Calculated properties

At the ωB97M-V/C-PCM//B3LYP-D4 level, the wet-chemical oxidation of silicon by an aqueous HF/H2O2 mixture as modeled at the Si-Si bond of the SiH(OH)2-SiH3 cluster (multi-step oxidation pathway, 3 extra explicit waters, 1 mol L⁻¹ pre-associated etchant) (remark: this method missed its lab check; the change with temperature is unreliable) shows a log10 of the Eyring rate per bond in s⁻¹ (80 °C, 1 mol/L of preassociated etchant) of -2.6.

According to HSE06 (relaxed in HSE06), amorphous gallium zinc oxide (Ga:Zn = 1:2 in atomic ratio) with interstitial oxygen (at a site where it rests at charge 0 as a peroxide ion, with O bonded to Zn at 1.97 Å, Ga at 2.21 Å, Zn at 2.24 Å, and O bonded to Zn at 1.93 Å, Zn at 2.00 Å) (remark: a learned potential made the glass; not checked against measurements, and a related check on crystals missed; one site in one model; includes a lasting rearrangement of the glass; a lower form of another sort isn't counted) has a transition level below conduction band (-1/-2) of 2.26 eV and a transition level above valence band (-1/-2) of 0.52 eV.

At the r2SCAN+rVV10 level, the reaction Si-O + CH3OH → Si-OCH3 + H-O of one molecule with one Si-O bond in amorphous SiO2 (OH/Si = 1/6, modeled as Si36O75H6) (reacted state of a reactive Si–O bond of 1.61 Å, one chosen for a low product, attacked Si bound to 4 O, leaving O bound to 2 Si, angle 141° to the bond) (remark: the glass is a bond-switching model) shows a distance from the attacked Si to the leaving O of 3.23 Å, a distance from the attacked Si to the molecule's O of 1.62 Å, a distance from the molecule's O to the transferred H of 3.12 Å and a distance from the leaving O to the transferred H of 0.97 Å.

At the r2SCAN+rVV10 level, the reaction O-H* + O-Zr(OH)3* → (O)2Zr(OH)2* + H2O (condensation; following O-H* + ZrCl4 → O-ZrCl3* + HCl and then O-ZrCl3* + H2O → O-ZrCl2(OH)* + HCl and then O-ZrCl2(OH)* + H2O → O-ZrCl(OH)2* + HCl and then O-ZrCl(OH)2* + H2O → O-Zr(OH)3* + HCl; the grafted Zr is bonded to one O and one OH of the surface) on amorphous SiO2 surface with 4.1 OH groups per square nanometer (1.45 nm² supercell) (remark: may be largely strain; one patch of a glass that a learned potential made) shows a zero-point correction to the reaction energy (to the separated products) of -0.11 eV.

According to LDA, rock salt Zn0.67Mg0.33O with Ge on 4.17% of the cation sites and compensating vacancies on 4.17% of the cation sites (stress-free, one quasi-random Zn28Mg16Ge2O48 cell) (remark: the same calculation in HSE06 missed its lab check) has a computed band gap (counting any defect levels) of 1.9 eV.

At the r2SCAN+rVV10 level, N-covered Ru(10-10) at a coverage of 4.4 N atoms/nm², starting from the clean surface (0.92 nm² surface cell) (remark: r2SCAN+rVV10's magnetism here may be an artefact) shows a number of broken back bonds in the cell of 0.

At the r2SCAN+rVV10 level, the removal of one surface atom as TaF(g) on F-adsorbed cubic TaN(100) (θ = 5.2 F/nm², initially adsorbate-free surface) (0.77 nm² surface cell) (remark: not checked against measurements; an upper bound; r2SCAN+rVV10's magnetism here may be an artefact; the starting surface has a lower form) shows a removal energy (at the easiest site found, with any ligands taken from the surface) of 8.16 eV.

According to ωB97M-V/SMD//B3LYP-D4 with no outer waters, [Hf(HPO4)(H2PO4)(OH)3(H2O)]²⁻ dissolved in water (distorted octahedral, singlet, ligand bound by 2 phosphoryl O, protonated at phosphoryl O ×3; ligand, in any protonation state: phosphate) has a HOMO energy of -9.965 eV, a LUMO energy (may be a diffuse state) of 0.733 eV, a continuum solvation energy of -822.2 kJ/mol and a dipole moment (about the center of mass) of 21.59 D.